BLYP predicts that ZrOTe [P-4m2, tetragonal] (remark: doubtful) has a density of states within about 0.2 eV of the Fermi energy of 0.221 states/eV per atom.
PBEsol predicts that Ta [Im-3m] has a density of states within about 0.2 eV of the Fermi energy of 1.356 states/eV per atom and a ⟨v_F⟩ of 5.894 10⁵ m/s.